Calculations on WPd2Ni2 in C2/m with r2SCAN meta-GGA yield an average Pd-site bond length (12 nearest neighbors) of 2.671 Å.
With DFT (PBEsol), we obtain for Mn3Pd11 in C2/m an average Pd-site bond length (12 nearest neighbors) of 2.733 Å.
Calculations on Mn4Fe8NiPd in C2 with DFT (PBEsol) (remark: doubtful) yield an average Pd-site bond length (12 nearest neighbors) of 2.525 Å.
Calculations on PdAu5 in C2/m with r2SCAN meta-GGA yield an average Pd-site bond length (12 nearest neighbors) of 2.876 Å.
With r2SCAN meta-GGA, we obtain for Ag4Au5Pd in P2/m an average Pd-site bond length (12 nearest neighbors) of 2.869 Å.
With DFT (PBEsol), we obtain for MnPdPt2Ni2 in P2/m an average Pd-site bond length (12 nearest neighbors) of 2.656 Å.
With r2SCAN meta-GGA, we obtain for TaPd7 in C2/m an average Pd-site bond length (12 nearest neighbors) of 2.780 Å.